DFT results

formula	space group	method	result
hexagonal NSb3Zr5	P63/mcm, #193	r²SCAN	mean Zr Bader volume 15.5 Å^3; mean Sb Bader volume 29.1 Å^3; mean N Bader volume 12.6 Å^3
tetragonal GaSnY	I41md, #109	r²SCAN	mean Y Bader volume 18.2 Å^3; mean Ga Bader volume 23.9 Å^3; mean Sn Bader volume 30.6 Å^3
rhombohedral Ca3O18Rh2Se6	R-3c, #167	r²SCAN	mean Ca Bader volume 12.0 Å^3; mean Rh Bader volume 11.8 Å^3; mean Se Bader volume 15.7 Å^3; mean O Bader volume 14.0 Å^3
orthorhombic B2BaO8Si2	Pnma, #62	r²SCAN	mean Ba Bader volume 24.5 Å^3; mean Si Bader volume 2.7 Å^3; mean B Bader volume 1.1 Å^3; mean O Bader volume 14.9 Å^3
triclinic Br6HgTl2U	P1, #1	r²SCAN+U	mean Tl Bader volume 33.5 Å^3; mean Hg Bader volume 45.3 Å^3; mean U Bader volume 20.3 Å^3; mean Br Bader volume 41.0 Å^3
monoclinic CaO6PdY2	P21/c, #14	r²SCAN	mean Y Bader volume 12.7 Å^3; mean Ca Bader volume 10.7 Å^3; mean Pd Bader volume 10.7 Å^3; mean O Bader volume 13.1 Å^3
Sr3Zn4In2	C2/m	r²SCAN	mean Sr Bader volume 20.7 Å^3; mean Zn Bader volume 26.7 Å^3; mean In Bader volume 34.0 Å^3
monoclinic AlY2Zn6	C2/m, #12	r²SCAN	mean Y Bader volume 16.4 Å^3; mean Zn Bader volume 18.7 Å^3; mean Al Bader volume 15.2 Å^3
monoclinic AgBi3Li2Se6	C2/m, #12	r²SCAN	mean Li Bader volume 4.2 Å^3; mean Ag Bader volume 20.0 Å^3; mean Bi Bader volume 23.4 Å^3; mean Se Bader volume 32.7 Å^3
Pt2S3	R-3m	r²SCAN+rVV10	mean Pt Bader volume 16.5 Å^3; mean S Bader volume 19.0 Å^3
tetragonal O6RhSb2	P42/mnm, #136	r²SCAN	mean Rh Bader volume 12.4 Å^3; mean Sb Bader volume 10.3 Å^3; mean O Bader volume 12.3 Å^3
BaIn3Bi3	R-3	r²SCAN+rVV10	mean Ba Bader volume 29.5 Å^3; mean In Bader volume 30.1 Å^3; mean Bi Bader volume 43.5 Å^3
Y3Ir3Zn	Cmcm	r²SCAN	mean Y Bader volume 15.3 Å^3; mean Ir Bader volume 27.4 Å^3; mean Zn Bader volume 15.6 Å^3
ZnGa6Sn	P-1	r²SCAN	mean Zn Bader volume 16.0 Å^3; mean Ga Bader volume 18.9 Å^3; mean Sn Bader volume 24.8 Å^3
cubic AsAuV6	Pm-3, #200	r²SCAN	mean V Bader volume 11.8 Å^3; mean Au Bader volume 22.4 Å^3; mean As Bader volume 19.9 Å^3
orthorhombic P2S6Ti	Fdd2, #43	r²SCAN	mean Ti Bader volume 9.0 Å^3; mean P Bader volume 11.0 Å^3; mean S Bader volume 32.7 Å^3
C14H12BBrN2O2	C2/m	r²SCAN+rVV10	mean C Bader volume 10.7 Å^3; mean H Bader volume 5.8 Å^3; mean B Bader volume 2.2 Å^3; mean O Bader volume 19.0 Å^3; mean N Bader volume 14.2 Å^3; mean Br Bader volume 35.6 Å^3
orthorhombic GeMo5V6	Immm, #71	r²SCAN	mean V Bader volume 10.7 Å^3; mean Mo Bader volume 17.7 Å^3; mean Ge Bader volume 17.9 Å^3
tetragonal O7Pr2Sc2Sr	I4/mmm, #139	r²SCAN	mean Sr Bader volume 17.8 Å^3; mean Pr Bader volume 17.7 Å^3; mean Sc Bader volume 7.8 Å^3; mean O Bader volume 14.3 Å^3
tetragonal CuMg5Rh4	P4/mmm, #123	r²SCAN	mean Mg Bader volume 5.3 Å^3; mean Rh Bader volume 24.9 Å^3; mean Cu Bader volume 22.1 Å^3
cubic Pd7Zr	Fm-3m, #225	r²SCAN	mean Zr Bader volume 12.4 Å^3; mean Pd Bader volume 15.9 Å^3
orthorhombic CdC10N2H8I2	Cmmm, #65	r²SCAN+rVV10	mean N Bader volume 14.5 Å^3; mean H Bader volume 6.1 Å^3; mean Cd Bader volume 17.1 Å^3; mean C Bader volume 11.7 Å^3; mean I Bader volume 47.7 Å^3
orthorhombic Al3Co4Mn	Pmmm, #47	r²SCAN	mean Mn Bader volume 10.6 Å^3; mean Co Bader volume 16.4 Å^3; mean Al Bader volume 5.3 Å^3
cubic O12Sb5Sm3	I-43m, #217	r²SCAN	mean Sm Bader volume 15.2 Å^3; mean Sb Bader volume 22.2 Å^3; mean O Bader volume 14.2 Å^3